Formula & Case & Theory & Remark & Result \\
\hline
α-cristobalite SiO2(101) with 4.9 single silanols per nm² & band of the antisymmetric Si-O stretch of O bonded to two Si (one mode per cell) at the reacting site before the step Si-O-H* + HfCl4 → Si-O-HfCl3* + HCl (earlier: SiCl4 binds at O-H and loses Cl as HCl, then H2O replaces the grafted group's Cl with OH, releasing HCl (three times)), 1.6 nm² cell & r2SCAN+rVV10 & - & mean bond length ⟨r⟩ of the stretching bonds 1.606 Å; longitudinal Cartesian force constant between the bonded atoms 27.7 eV/Å² \\
amorphous HfO2 with 6.7 OH per nm² & band of the antisymmetric Mo-O stretch of O bonded to Hf and Mo (one mode per cell) at the reacting site after the step O-H* + MoO2Cl2 → O-MoO2Cl* + HCl, 1.2 nm² cell & rev-vdW-DF2 & one small patch, and a learned potential made the glass; the product may have lower forms & mean bond length ⟨r⟩ of the stretching bonds 1.798 Å \\